Simulation summary

| formula | space group | system | functional | remark | result |
|---|---|---|---|---|---|
| substrate-free HfO₂ film 8 cation layers thick, cut parallel to the (1̄01) plane of the monoclinic P21/c crystal | - | with 1 × (O replaced by 2 Cl) on each face per 35 Å² cell | r2SCAN+rVV10 | not checked against measurements | tensile (+) or compressive (−) surface stress along the cell's 5.18 Å axis 1.03 N/m; transverse surface stress (90° to the 5.18 Å cell axis, tensile > 0) 0.79 N/m; magnitude of the surface stress f_xy (x along the 5.18 Å cell edge) 0.01 N/m |
| near-surface diffusion of atomic N into the Cu(100) slab | - | 1.7 N atoms/nm², from its most stable site up to 2.15 Å deep to that 2.15 to 4.3 Å deep | rev-vdW-DF2 | - | overall energy barrier without zero-point correction 0.53 eV; ΔZPE‡ -0.03 eV; attempt frequency at 300 °C 8.5e+12 s⁻¹ |
| wz-AlN with O impurities on 6.25% of anion lattice sites, compensated by vacancies on 2.08% of cation lattice sites | - | (0001) film at +1% biaxial strain, Al47N45O3 cell, single domain | r2SCAN+rVV10 | not checked against measurements | e33 piezoelectric coefficient 1.67 C/m2; e31 piezoelectric coefficient -0.60 C/m2; e15 piezoelectric coefficient -0.26 C/m2; piezoelectric stress constant e31,f of a clamped thin film -1.12 C/m2 |
| δ-ZnCl₂(100) surface | - | reaction Zn* + Cl* + C2H6(g) → Zn(C2H5)* + HCl(g) at a top Zn atom (originally bonded to 4 Cl), 1.82 nm² cell | HSE06-D3(BJ)//r2SCAN+rVV10 | not checked against measurements | energy of reaction for ligand uptake 2.23 eV |
| LiCu₂Ge | Fm3̄m, no. 225 | r2SCAN structure | r2SCAN + SOC + Boltzmann transport with a constant relaxation time | the same calculation in r2SCAN missed its lab check on Hall coefficients for a constant mean free path | low-field ordinary Hall constant at 295 K (positive if hole-like) 1.31 ×10⁻¹⁰ m³/C |
| gas-phase formation of TiClI₃ and TiCl₃I from TiI₄ and TiCl₄ via ligand exchange | - | - | ωB97M-V//ωB97X-D3(BJ) | not checked against measurements | ΔH_r(T = 298 K) 0.5 kJ/mol; Gibbs free energy of the products relative to the reactants at 100 °C and 1 bar -9.7 kJ/mol; Gibbs free energy of the products relative to the reactants at 200 °C and 1 bar -12.5 kJ/mol; Gibbs free energy of the products relative to the reactants at 300 °C and 1 bar -15.3 kJ/mol; Gibbs free energy of the products relative to the reactants at 400 °C and 1 bar -18.1 kJ/mol |
| Cl_O in amorphous In-Ga-Zn-O (In:Ga:Zn = 10:1:1) | - | at an O site originally bonded to Ga at 1.84 Å, In at 2.04 Å, In at 2.14 Å, Fermi level at the conduction band minimum, against ½Cl2 and ½O2 | DFT-HSE06 | a learned potential made the glass; not checked against measurements; one site in one model; includes a lasting rearrangement of the glass | energy of formation for charge state +1 1.39 eV |
| diamond cubic Si | Fd-3m | interstitial Pt, charge +1, spin 1/2, about C2h symmetry, nucleus: Si with 4 Si at 2.36 to 2.37 Å, 5.96 Å from the atom with the most spin, mean of 4 alike | DFT-HSE06 | probably depends on the cell's size; the isotropic part lacks core polarization | ²⁹Si a_iso -2.48 MHz; b(²⁹Si) (A∥ = a + 2b) -2.11 MHz |
| amorphous oxide with a metal composition of In:Ga:Zn = 1:1:4 | - | Zn atom (bonded to 4 O at 1.86 to 2.03 Å), defect-free, quenched sample 2 | r2SCAN with semicore states | such values missed their lab check; a learned potential made the glass | C_Q (e²qQ/h) of ⁶⁷Zn -22.3 MHz |
| AlH₂I_ads → AlH₂_ads + I_ads on aluminum-terminated Al₃Ti(110) | - | - | RPBE//rev-vdW-DF2 | - | reaction barrier measured from the adsorbed reactant 0.24 eV; apparent activation energy relative to the gas-phase reactant -1.26 eV |
| Cu(hfac)(vtms) adsorbed on Al-terminated θ-CuAl2(001) precovered with 15.9 Al per nm² | - | 1.83 nm² cell, hfac: hexafluoroacetylacetonate, vtms: vinyltrimethylsilane, SiC5H12 | RPBE//rev-vdW-DF2 | the same calculation in rev-vdW-DF2 missed its lab check on clean surfaces; the surface itself rearranges; a bond is so stretched that an adsorbate may be little more than its pieces; an adsorbed state may be short-lived; it may split as it lands | adsorption energy, with more negative values meaning stronger binding -0.52 eV; change in adsorption energy relative to the clean surface (positive = weaker binding) 0.72 eV |
| gas-phase dissociative electron attachment e⁻ + InH2(OEt) → InH(OEt) + H⁻ | - | - | B2GP-PLYP-D3(BJ)//ωB97X-D3(BJ) | not checked against measurements | E_th (thermochemical, 0 K) 2.34 eV |
| Fe3C-type Pt₃Si | - | r2SCAN structure, axes c < a < b | PBEsol + Boltzmann transport with a constant mean free path | the same calculation in r2SCAN missed its lab check | n_H(295 K) from the magnitude of the mean Hall coefficient 1.16 ×10²² cm⁻³; Hall mobility per nm of mean free path at 295 K 1.86 cm²/Vs |
| Mo (110), bare | - | reaction HfCl4 → HfCl3* + Cl* at a full inhibitor layer of butylphosphonic acid (bound by BuPO3H2 → PC4H10O3* + ½ H2; 5.9 per nm²), 1.54 nm² cell | optB88-vdW//r2SCAN+rVV10 | not checked against measurements; a higher saddle may lie on the way; an inhibitor lifts off the surface, over an unknown barrier; includes a rearrangement of the surface; the inhibitors move aside, over an unknown barrier; the top may be a constrained point on the way into the layer | saddle-point energy relative to the isolated reactants 0.93 eV; shift of the transition-state energy by the inhibitor, inhibited less uninhibited surface, each at its best site 3.69 eV |
| Pd5As | C2/m | r2SCAN structure, axes a < b < c | PBEsol + Boltzmann transport with a constant mean free path | not checked against measurements | three-axis-averaged transverse orbital Δρ/ρ(0) at Bℓ = 100 T nm (ℓ the mean free path) 2.1 %; three-axis-averaged transverse orbital Δρ/ρ(0) at Bℓ = 1000 T nm (ℓ the mean free path) 49 %; three-axis-averaged longitudinal orbital magnetoresistance at Bλ = 100 T·nm 1.2 %; three-axis-averaged longitudinal orbital magnetoresistance at Bλ = 1000 T·nm 27 % |
| boron nitride | F4̄3m, no. 216 | interstitial boron, charge 0, spin 1/2, about C2v symmetry, nucleus: B with 4 N at 1.52 to 1.57 Å, 4.51 Å from the atom with the most spin, mean of 4 alike | DFT-HSE06 | in a test radical the isotropic part was over 25% off the all-electron value | boron-11 hyperfine tensor eigenvalue closest to zero 4.42 MHz; intermediate-magnitude principal value of the ¹¹B hyperfine tensor 4.64 MHz; principal ¹¹B hyperfine coupling constant with the largest absolute value 6.61 MHz; core contribution to A_iso(¹¹B) -0.34 MHz |